| Compound | System | Method | Remark | Isotropic ¹⁷⁷Hf hyperfine coupling a [MHz] | Axial ¹⁷⁷Hf hyperfine coupling b (A∥ = a + 2b) [MHz] |
|---|---|---|---|---|---|
| m-hafnium(IV) oxide | complex of a La-on-Hf substitution and a Sc-on-Hf substitution, charge -1, spin 1/2, about C1 symmetry, nucleus: Hf with 7 O at 2.02 to 2.30 Å, 3.82 Å from the atom with the most spin | DFT-HSE06 | this charge is never the stable one; the isotropic part lacks core polarization | 0.78 | 2.11 |